{"formula": "wurtzite GaN", "sg": "P63mc", "case": "Sn on Ga's site next to a vacancy of Ga, charge 0, spin 1, about Cs symmetry, nucleus: Ga with 4 N at 1.92 to 1.95 Å, 1.93 Å from the atom with the most spin, mean of 2 alike", "xc": "HSE06", "remark": "the isotropic part lacks core polarization", "principal ⁶⁹Ga hyperfine value (smallest in size) [MHz]": -45.7, "principal ⁶⁹Ga hyperfine value (middle in size) [MHz]": -50.0, "principal ⁶⁹Ga hyperfine value (largest in size) [MHz]": -51.5}
{"formula": "gallium(III) arsenide (GaAs)", "case": "S–H defect pair (S_As–H_i), charge +1, spin 1/2, about C3v symmetry, nucleus: Ga with 4 As at 2.44 to 2.45 Å, 6.78 Å from the atom with the most spin, mean of 3 alike", "xc": "HSE06", "remark": "this charge is never the stable one; the isotropic part lacks core polarization", "principal ⁶⁹Ga hyperfine value (smallest in size) [MHz]": 37.3, "principal ⁶⁹Ga hyperfine value (middle in size) [MHz]": 38.4, "principal ⁶⁹Ga hyperfine value (largest in size) [MHz]": 49.3}